Calculated properties

Q: What does r²SCAN+U+rVV10 give for RbMgVBr6 (No. 5)?
A: The electron effective mass perpendicular to the bc plane is 4.3 m_e and the m_e*[010] is 7.4 m_e.